ordered Ge0.875Si0.125 (space group No. 215)
functional: DFT-HSE06
remark: doubtful: it includes the strain energy of another functional's geometry
ΔHf: 0.01 eV per atom

Ca3MgTe4 (space group No. 215)
functional: DFT-PBEsol
ΔHf: -1.19 eV per atom

IrPd7 (space group No. 225)
functional: PET-MAD-S 1.6 (machine-learned potential)
ΔHf: 0.06 eV per atom

Pt2Zn2Sn (space group No. 164)
functional: DFT-HSE06
remark: doubtful: it includes the strain energy of another functional's geometry
ΔHf: -0.51 eV per atom

Ca6Bi3IBr2 (space group No. 12)
functional: DFT-HSE06
ΔHf: -1.38 eV per atom

Na3Ti2CoO6 (space group C2/m)
functional: DFT-PBEsol
ΔHf: -2.25 eV per atom

ordered In0.25Al0.75S (space group No. 186)
functional: DFT (LDA)
remark: doubtful: it includes the strain energy of another functional's geometry
ΔHf: -0.85 eV per atom

CaPdZn6 (space group P4/mmm)
functional: DFT-PBEsol
ΔHf: -0.19 eV per atom

Au2ZnGa2 (space group No. 164)
functional: MACE-MPA-0 (machine-learned potential)
ΔHf: -0.20 eV per atom

HfZrTi2Ni4Ge4 (space group No. 6)
functional: r²SCAN+rVV10
ΔHf: -0.79 eV per atom

HfMo2SiC4 (space group No. 156)
functional: DFT-HSE06
remark: doubtful: it includes the strain energy of another functional's geometry
ΔHf: 0.21 eV per atom

MgYCu4 (space group No. 216)
functional: rSCAN
ΔHf: -0.23 eV per atom

Fe6Sn3SiGe2 (space group Immm)
functional: DFT-r2SCAN
ΔHf: 0.50 eV per atom

TiTa2Mo6 (space group No. 162)
functional: MS1
ΔHf: -0.12 eV per atom

Na2Li4AcScP4 (space group C2/m)
functional: DFT-HSE06
ΔHf: -0.94 eV per atom

RbClF2 (space group No. 166)
functional: MS1
ΔHf: -1.73 eV per atom

Rb3LuBrCl5 (space group P1)
functional: DFT-HSE06
ΔHf: -2.24 eV per atom

Mg2Zn3Se3TeS (space group No. 8)
functional: DFT (LDA)
remark: doubtful: it includes the strain energy of another functional's geometry
ΔHf: -0.83 eV per atom

HfTa3P2 (space group I4mm)
functional: DFT-HSE06
remark: doubtful: it includes the strain energy of another functional's geometry
ΔHf: -0.77 eV per atom

Lu2NO (space group No. 166)
functional: MACE-MPA-0 (machine-learned potential)
ΔHf: -2.51 eV per atom

ordered KI0.5Br1.5 (space group No. 12)
functional: PET-OMAD-S (machine-learned potential)
ΔHf: -1.31 eV per atom

Au2AgZn (space group No. 65)
functional: DFT-r2SCAN
ΔHf: -0.12 eV per atom

Hf2ZrSiO8 (space group No. 82)
functional: DFT (LDA)
remark: doubtful: it includes the strain energy of another functional's geometry
ΔHf: -3.72 eV per atom

Zn2SnS4 (space group No. 82)
functional: DFT-PBEsol
ΔHf: -0.61 eV per atom